HSE06 on r2SCAN geometries predicts that an O atom (bonded to 2 Ga and 1 Zn; 3.21 Å from the defect) at an O vacancy with one H 2.5 Å away (charge -1; as H on metal; the missing O was bonded to 1 Ga and 2 Zn; the metals nearest to the vacant site are Ga at 1.6 Å, Zn at 1.7 Å, Zn at 2.2 Å, Ga at 2.9 Å and Ga at 3.3 Å) in amorphous Ga-Zn oxide (Ga:Zn = 1:1) (remark: such values missed their lab check; a learned potential made the glass; metals trap two of the electrons) has a quadrupole coupling C_Q of ¹⁷O of -3.51 MHz.

LAK on r2SCAN geometries predicts that an O atom (bonded to 2 In and 2 Zn at 1.98 to 2.22 Å) (the higher in coupling of 2 such) in In-Zn-O in the amorphous phase (In:Zn at. ratio 1:2) (defect-free, melt-quenched sample 7) (remark: such values missed their lab check; a learned potential made the glass) has a quadrupole coupling C_Q of ¹⁷O of 2.56 MHz.

DFT (r2SCAN) gives an O atom (bonded to 3 In and 1 Zn; 2.51 Å from the defect) at an O vacancy holding one H (charge -1; as H on metal; the missing O was bonded to 3 In and 1 Zn; nearest metals In at 2.0 Å, Zn at 2.2 Å, In at 2.3 Å, In at 2.3 Å and Ga at 3.0 Å) in In-Ga-Zn oxide (amorphous, 3:1:1 metal atomic ratio) (remark: such values missed their lab check; a learned potential made the glass; it may ionize in a larger cell; metals trap two of the electrons, and in HSE06 such forms are almost never as stable as charge +1; includes a lasting rearrangement of the glass) a quadrupole coupling C_Q of ¹⁷O of -2.76 MHz and a field-gradient asymmetry η of 0.78.

DFT (r2SCAN) gives an O atom (bonded to 3 In; 2.81 Å from the defect) at interstitial H (charge -1; as H on metal; nearest metals Zn at 1.7 Å, In at 2.0 Å, Zn at 2.5 Å, Zn at 3.2 Å and In at 3.3 Å) in In-Zn-O in the amorphous phase (In:Zn at. ratio 5:1) (remark: such values missed their lab check; a learned potential made the glass; usually not the lowest form at this charge) a quadrupole coupling C_Q of ¹⁷O of 4.62 MHz and a field-gradient asymmetry η of 0.66.